DFT results

According to r2SCAN, La9In3O2 (P-3m1) has a DOS within ~0.4 eV of EF of 0.878 states/eV per atom.

At the PET-OMat-S (machine-learned potential) level, the (110) surface of MnRuIrGe (F-43m) (8.5 Å film) shows a surface energy of 1.55 J/m2.

At the rVV10 level, Li4MgZnCd2As4 (I-42m) (remark: doubtful: it includes the strain energy of another functional's geometry) shows an E_f of -0.53 eV per atom.

Experiment gives undoped GeBiSbTe4 (trigonal, R-3m) a band gap of 0.2 eV. At the HSE06 level, neutral Sb on the Bi site (site 1 of 2) in GeBiSbTe4 (P2) (cell size N_atoms = 28) shows a theoretical widest gap in the density of states around EF of 0.218 eV and a theoretical energy gap between occupied and unoccupied states of 0.218 eV.

According to rMS-RPBEl, substitutional Hg on the Al site in L21 TaCo2Al (1 of 8 replaced) has a DOS within ~0.4 eV of EF of 0.263 states/eV per atom, a spin polarisation in the vicinity of the Fermi level of 93.48 %, a total spin magnetic moment of the cell of 15 μ_B and a largest local spin magnetic moment μ_spin of 1.064 μ_B.

According to optB86b-vdW, the (111) surface of L12 Ag3In (t_film = 9.6 Å) (remark: doubtful: the k-mesh, or the interpolation on it, may be too coarse) has a DOS within ~0.2 eV of EF of 0.410 states/eV per atom.

At the PBEsol+SOC level, Mg2VO4 (Fd-3m) shows a DOS within ~0.4 eV of EF of 0.369 states/eV per atom, a largest local spin magnetic moment μ_spin of 0.954 μ_B and a largest single-atom μ_orb (magnitude) of 0.024 μ_B.

At the r2SCAN+rVV10 level, substitutional Zn on the In site (site 8 of 8) in Mg2In4Ga (P1) (1 of 16 replaced) shows a DOS within ~0.4 eV of EF of 0.384 states/eV per atom.

According to PBEsol, cubic Mg2Ge has a volume per atom of 21.4 Å3/atom.

At the r2SCAN level, Rh15IrPt20 (Cm) shows an a of 11.65 angstrom, a b lattice parameter of 11.60 angstrom and a c lattice constant of 8.699 angstrom.

According to LDA, a neutral vacancy on the Rh sublattice in YRhAu2 (P4/mmm) (32-site supercell, all Δμ = 0 relative to the elemental phases) (remark: doubtful: it includes the strain energy of another functional's geometry) has an E_form of 1.76 eV.

According to r2SCAN, Pb5CdSe6 (C2/m) has a separation of the closest pair of atoms of 2.884 angstrom.

According to SevenNet-0 (machine-learned potential), a neutral O vacancy (next to 2 Zn) in Sr2ZnO3 (Immm) (30-atom cell, from the pure elements) has an E_form of 3.54 eV.

According to HSE06, ordered Cs0.5Rb0.5S (Imm2) has a theoretical widest gap in the density of states around EF of 2.877 eV and a theoretical energy gap between occupied and unoccupied states of 2.877 eV.

At the HSE06 level, a neutral vacancy on the Ba sublattice in Ba2Ag3InAl4 (P-4m2) (30-site supercell, all Δμ = 0 relative to the elemental phases) (remark: doubtful: it includes the strain energy of another functional's geometry) shows an E_form of 3.30 eV.

According to HSE06, substitutional Ge on the As site (site 2 of 3) in In5PAs3Sb (C2) (1 of 9 replaced) has a theoretical widest gap in the density of states around EF of 0.244 eV and a theoretical energy gap between occupied and unoccupied states of 0.000 eV.

According to r2SCAN, LiCu3ZrSe4 (P-43m) (remark: doubtful) has a directional harmonic mean hole mass ⟨1/mh*⟩⁻¹ of 0.682 m₀.

At the r2SCAN level, substitutional Li on the Hg site in Mg3Cd2HgS6 (P3m1) (1 of 4 replaced) (remark: doubtful: the moment doesn't fit the electron count, so bands are partly filled on this k-mesh) shows a total spin magnetic moment of the cell of 0.556 μ_B and a largest local spin magnetic moment μ_spin of 0.107 μ_B.

According to PET-OMat-S (machine-learned potential), Cd3Zn3Te4Se2 (Cm) has an isotropic shear modulus μ (Hill approximation) of 17.54 GPa, a Young's modulus (Voigt–Reuss–Hill average) of 45.96 GPa, an ω_max(Γ) of the simulation cell of 189.8 cm-1, a Voigt-Reuss-Hill Poisson ratio ν_VRH of 0.310, a polycrystalline P-wave velocity of 3.432 km/s and a transverse wave speed cT in a polycrystalline solid of 1.800 km/s.

At the AM05 level, the (100) surface of Mn4RhCo3 (I4/mmm) (t_film = 4.0 Å) (remark: doubtful: it includes the strain energy of another functional's geometry) shows a surface energy of 3.05 J/m2.

At the MS1 level, the (110) surface of Mg3RhAg2 (P4/mmm) (11.2 Å film) shows a theoretical bandgap energy of 0.00 eV.

At the vdW-DF level, BrI (Cmcm) shows a me* of 1.01 m₀.

At the r2SCAN+rVV10 level, ScCoFeSi2 (I-4m2) shows a DOS within ~0.4 eV of EF of 0.532 states/eV per atom.

According to SCAN+rVV10, the (010) surface of LuH2O2Cl (P21/m) (6.9 Å film) has a CBM depth below vacuum of 2.54 eV.

According to HISS, a (110) slab of TiTa2Ru4Al (approx. thickness 9 Å, Ga instead of the outermost Al) has a theoretical bandgap energy of 0.00 eV.

At the PBEsol level, a neutral vacancy on the Zn sublattice in Ta2MoZn (P4/mmm) (32-site supercell, all Δμ = 0 relative to the elemental phases) shows an E_form of 2.33 eV.

At the HSEsol level, the (110) surface of Rh8Cu (I4/mmm) (t_film = 11.3 Å) shows a theoretical bandgap energy of 0.00 eV.

At the r2SCAN level, the (110) surface of B2 CsH (t_film = 15.8 Å) shows an ionization energy of 3.03 eV.

At the HISS level, the (110) surface of MgY2Ag (P4/mmm) (t_film = 13.0 Å) (remark: doubtful: it includes the strain energy of another functional's geometry) shows a surface energy of 1.08 J/m2.

At the r2SCAN level, Mg4Cu2Zn (R-3m) shows a volume per atom of 17.5 Å3/atom.

At the SevenNet-0+D3(BJ) (machine-learned potential) level, CdSbO2F (P2_1/m) shows an E_f of -1.61 eV per atom.

At the r2SCAN level, a neutral vacancy on the Hf sublattice (site 2 of 2) in Hf2TiMo3N6 (P1) (36-site supercell, all Δμ = 0 relative to the elemental phases) shows an E_form of 3.75 eV.